Simulation summary

HISS run on substitutional carbon (C_O) with additional hydrogen near the a-SiO2/a-InGaZnO4 heterointerface, at a depth of 1.7 Å in amorphous InGaZnO4 from interface 1 (remark: one site in one model; a metastable level in HSE06; the passivant doesn't stay bonded at the defect; includes a wider rearrangement of the stack; its depth differs with its charge; the same calculation in HSE06 missed its lab check) finished: transition level above valence band of amorphous InGaZnO4 (+1/0) = 2.99 eV
HISS run on V_O + S near the interface of a-Al2O3 on a-InGaZnO4, at a depth of 5.1 Å in amorphous Al2O3 from interface 1 (remark: one site in one model; a metastable level in HSE06; the glass itself may hold the carrier; the same calculation in HSE06 missed its lab check) finished: transition level above valence band of amorphous InGaZnO4 (+3/+2) = 0.87 eV
HSE run on complex of one oxygen vacancy and 2 fluorine atoms near the a-HfO2/a-InGaZnO4 interface, at a depth of 2.0 Å in amorphous InGaZnO4 from interface 2 (remark: one site in one model; the glass itself may hold the carrier; the defect moves or rebonds away from this site; involves a charge at which the stack's own anions bond to each other; this method missed its lab check) finished: transition level above valence band of amorphous InGaZnO4 (+2/0) = 1.83 eV